Computed values

Within r2SCAN meta-GGA, Ca3PdPt8 (space group R-3m) is found to have a volume of 18.4 Å³/atom.
intermetallic Y2Au4InAl3 (space group P-4m2, No. 115) was studied in r2SCAN meta-GGA, where its resistivity times mean free path along worst axis equals 15.1 ×10⁻¹⁶ Ω m².
intermetallic Mg2Ni3Zn (space group R-3m, No. 166) was studied in r2SCAN meta-GGA, where its electrons per atom (filled shells, Ni 3d) equals 9.0, its band centre from the Fermi level (filled shells, Ni 3d) equals -1.63 eV, its electrons per atom (filled shells, Zn 3d) equals 10 and its band centre from the Fermi level (filled shells, Zn 3d) equals -7.40 eV.
intermetallic Zr3Cr2Mn7 (space group R-3m, No. 166) was studied in r2SCAN meta-GGA, where its nearest neighbours (Mn–Mn) equals 2.51 Å, its nearest neighbours (Cr–Mn) equals 2.52 Å, its nearest neighbours (Zr–Mn) equals 2.97 Å and its nearest neighbours (Zr–Cr) equals 3.05 Å.
the iron platinum gallium oxide FePtGaO6 (space group P-31c, No. 163) was studied in r2SCAN+U, where its mean electron mass equals 2.40 m_e.
Within r2SCAN meta-GGA, intermetallic ScIrGaAl4 (space group P4/mmm, No. 123) is found to have a unscreened plasma energy of free electrons of 4.58 eV, a least unscreened plasma energy over polarisations of 3.48 eV, a lowest plasmon of 16.62 eV, a sunlight absorbed by an opaque piece of 46 %, a daylight through a 10 nm film of 24 % and a width of hyperbolic range of 0.00 eV.
the thallium lanthanum iodide TlLaI (space group P-3m1, No. 164) was studied in r2SCAN+rVV10, where its electron density of states mass equals 2.3 m_e, its effective density of conduction states at 300 K equals 8.9e+19 per cm³, its distance to the next conduction band equals 0.69 eV, its hole mass equals 0.61 m_e, its hole density of states mass equals 0.57 m_e and its effective density of valence states at 300 K equals 1.1e+19 per cm³.
the americium zirconium oxide Am2Zr7O16 (space group R-3, No. 148) was studied in HSE06 hybrid DFT, where its calculated band gap equals 1.23 eV.
Within HSE06 hybrid DFT, Mn3Si2Te6 (manganese silicon telluride) (space group P-31c, No. 163) is found to have a calculated band gap of 1.22 eV.
intermetallic Zr2Ti5Co2Ni (space group P4/mbm, No. 127) was studied in r2SCAN meta-GGA, where its plasma frequency equals 2.38 eV, its rms Fermi velocity equals 1.88 ×10⁵ m/s, its resistivity times mean free path equals 18.3 ×10⁻¹⁶ Ω m², its lowest plasma frequency equals 1.95 eV, its highest plasma frequency equals 3.06 eV and its resistivity times mean free path along best axis equals 11.9 ×10⁻¹⁶ Ω m².
Within r2SCAN+rVV10, the magnesium scandium indium telluride MgScInTe3 (space group Cmcm, No. 63) is found to have a shear modulus of 11.0 GPa, a Young's modulus of 29.4 GPa, a Poisson ratio of 0.33, a density of 5.22 g/cm³, a hydrostatic bulk modulus of 27.9 GPa and a universal anisotropy index of 15.
Within HSE06 hybrid DFT, the barium phosphide Ba3P4 (space group Fdd2, No. 43) is found to have a calculated least direct gap of 1.09 eV and a calculated band gap with spin-orbit coupling of 1.09 eV.